Simulation summary

When La4Pb3 in I-43d is calculated with r2SCAN, the mean phonon frequency is 81 cm-1, the Debye temperature of the mean phonon frequency is 155 K, the widest phonon gap is 8 cm-1, the zero point energy is 15.0 meV/atom and the isochoric specific heat at 298 K is 0.146 J/(g K).